Computed values

NaAg₂ (Fd3̄m, No. 227), geometry optimized at the r²SCAN level / r2SCAN / mean Fermi velocity 10.4 ×10⁵ m/s
BaRu₃Sn₆ (Cmcm, No. 63), r2SCAN-relaxed structure, c < a < b / HSE06 / mean Fermi velocity 5.14 ×10⁵ m/s
BaIrP (P2₁3, No. 198), geometry optimized at the r²SCAN level / r2SCAN + spin-orbit coupling / mean Fermi velocity 4.06 ×10⁵ m/s
LuPdSn (P6̄2m, No. 189), geometry optimized at the r²SCAN level / HSE06 / mean Fermi velocity 6.45 ×10⁵ m/s
B1 ScP, geometry optimized at the r²SCAN level / HSE06 / mean Fermi velocity 7.77 ×10⁵ m/s
rock-salt ZrC (Fm3̄m, No. 225), geometry optimized at the r²SCAN level / r2SCAN + spin-orbit coupling / mean Fermi velocity 6.93 ×10⁵ m/s
LiTi₃S₆ (P3̄m1, No. 164), geometry optimized at the r²SCAN level / HSE06 (remark: without dispersion, so weakly bound layers or chains may lie too far apart) / mean Fermi velocity 4.28 ×10⁵ m/s
Ag₅Pb₂O₆ (P3̄1m, No. 162), geometry optimized at the r²SCAN level / r2SCAN / mean Fermi velocity 5.96 ×10⁵ m/s
Ca₂In (Pnma, No. 62), DFT-r2SCAN optimised structure, b_0 < a_0 < c_0 / r2SCAN + spin-orbit coupling / mean Fermi velocity 2.92 ×10⁵ m/s
Pd₅GaP (P4/mmm, No. 123), geometry optimized at the r²SCAN level / r2SCAN (remark: the lattice has imaginary phonons at 295 K in one or more functionals) / mean Fermi velocity 7.37 ×10⁵ m/s
Ta₃B₄ (Immm, No. 71), relaxed using the r2SCAN functional, a the shortest axis and c the longest / HSE06 / mean Fermi velocity 8.98 ×10⁵ m/s
Lu₃Ge₄ (Cmcm, No. 63), relaxed using the r2SCAN functional, a the shortest axis and c the longest / HSE06 / mean Fermi velocity 7.04 ×10⁵ m/s